PET-OMat-S+D3(BJ) (machine-learned potential) run on Li4NCl (R-3m), +1.5% equibiaxial strain in (10-10) finished: volume per atom = 12.0 Å³ per atom
PBEsol run on ZrAg3S4 (P-43m) finished: isotropic Poisson ratio (VRH) = 0.331, longitudinal sound velocity v_l (polycrystalline) = 3.109 km/s, speed of sound (shear waves, polycrystal) = 1.563 km/s, Debye temperature (elastic) = 174.2 K
r2SCAN+D3(BJ) run on VSb3Se8 (R-3m) finished: magnetic moment = 0.16 μB per atom
PBEsol run on MnCu4ZnInGa (P4/mmm) finished: lattice parameter a = 3.988 angstrom, c-axis lattice parameter = 6.734 angstrom, mass per unit volume = 8.668 g/cc, ⟨d_NN⟩ = 2.582 angstrom
TM run on CrAu5 (Cmmm), under uniaxial strain of -1.2% in the [010] direction finished: magnetic moment = 0.70 μB per atom
PBE0 run on Mg4Zn4TeSSe6 (Cm) finished: calculated lowest direct bandgap = 3.018 eV
PBEsol run on FePt4Pd4 (I4/mmm) finished: mass per unit volume = 16.10 g/cc, ⟨d_NN⟩ = 2.698 angstrom, lattice parameter a = 8.230 angstrom, c-axis lattice parameter = 3.843 angstrom, average nearest-neighbor distance at the 12-coordinate Pd site = 2.730 angstrom
PBEsol run on Zr2Nb2AlGa (I4mm) finished: formation energy = -0.37 eV atom⁻¹
vdW-DF2 run on MnN2Se2 (P-3m1) finished: magnetic moment = 0.57 μB per atom
TASK run on RbNiO6I (P312) (remark: doubtful) finished: m_h* (harmonic average over directions) = 4.270 m0
PBEsol run on Sr3Ga3Si2SbO14 (P321) finished: CBM effective mass = 0.43 m0
rev-vdW-DF2 run on Ti6PtIn (Pm-3), P = 6 GPa finished: near-Fermi-level density of states (DOS, window half-width ≈ 0.2 eV) = 1.172 states/eV per atom
PBEsol run on KBa2BiO5 (Immm), -1.5% equibiaxial strain in (010) finished: ΔE vs. the undeformed cell = 4.550 meV per atom, average in-plane normal stress (+ tensile, − compressive) = -2.656 GPa
PET-OMat-S (machine-learned potential) run on CaYLi2Ga2 (P-3m1) (remark: without LO-TO splitting) finished: top zone-centre optical mode = 357 cm^-1
PBEsol run on CdZn7S5Se3 (P3m1) finished: calculated lowest direct bandgap = 1.232 eV
r²SCAN run on NiPdAuZn3 (I4/mmm) finished: near-Fermi-level density of states (DOS, window half-width ≈ 0.4 eV) = 0.312 states/eV per atom
MS-B86bl run on MnIrCoAl (P4/nmm), under uniaxial strain of +0.8% in the [001] direction finished: near-Fermi-level density of states (DOS, window half-width ≈ 0.2 eV) = 0.616 states/eV per atom, electron spin polarization in an energy window around E_F = 71.74 %, maximum local spin moment = 3.174 Bohr magnetons
LDA run on In2WO6 (I-42m) finished: volume per atom = 12.4 Å³ per atom
HSE06 run on LiCu3ZrTe4 (P-43m), under +3.6% shear between [001] and [110] finished: absorption edge at α = 10 μm⁻¹ = 2.866 eV, R at 589 nm = 24.89 %, 589 nm refractive index = 2.991, k (589 nm) = 0.000, 193 nm refractive index = 2.089, k (193 nm) = 1.663
r2SCAN+D3(BJ) run on VSn2TaTe7Se (Pm), P = 2 GPa finished: lattice parameter a = 7.251 angstrom, lattice parameter b = 3.723 angstrom, c-axis lattice parameter = 12.10 angstrom, mass per unit volume = 7.339 g/cc, ⟨d_NN⟩ = 2.705 angstrom, min. Ta–1NN distance = 2.744 angstrom
PET-OMat-S (machine-learned potential) run on Au2InSb (P-1) finished: formation energy = -0.14 eV atom⁻¹
PBEsol run on Cs4Au2AsP (Amm2) finished: volume per atom = 34.4 Å³ per atom
evGW@r2SCAN run on Ba6TiO8 (Fm-3m) finished: calculated lowest direct bandgap = 3.411 eV
r2SCAN+rVV10 run on Hf4SnSe6Te4 (P3m1) finished: near-Fermi-level density of states (DOS, window half-width ≈ 0.4 eV) = 0.153 states/eV per atom
RPA@r2SCAN run on Mg2YAsO6 (R3), R3 order with 54% unlike pairs finished: total energy minus that of the R3 configuration in which 100% of pairs are unlike = -34.70 meV per atom
PBEsol run on Ba3ScTi2O9 (P-3m1) finished: near-Fermi-level density of states (DOS, window half-width ≈ 0.4 eV) = 0.561 states/eV per atom
r²SCAN run on TiMo5Al2 (P-4m2) finished: near-Fermi-level density of states (DOS, window half-width ≈ 0.2 eV) = 0.517 states/eV per atom
r²SCAN run on B19 TiPt (Pmma), under uniaxial strain of +3% in the [010] direction finished: near-Fermi-level density of states (DOS, window half-width ≈ 0.2 eV) = 0.967 states/eV per atom, ⟨v_F⟩ = 3.028 10⁵ m/s, ΔE vs. the undeformed cell = 12.88 meV per atom, tension-positive uniaxial stress = 8.255 GPa
r²SCAN run on Pd4CuAu (C2/m) finished: volume per atom = 14.9 Å³ per atom
PBEsol run on Cd2Al2SiGeO8F2 (C2), under uniaxial strain of -2.4% in the [010] direction finished: volume per atom = 10.9 Å³ per atom
r²SCAN run on KMgBiI6 (P312) finished: compression modulus = 12 GPa
MACE-MPA-0+D3(BJ) (machine-learned potential) run on InAl3PAs3 (Pmm2) finished: volume per atom = 23.3 Å³ per atom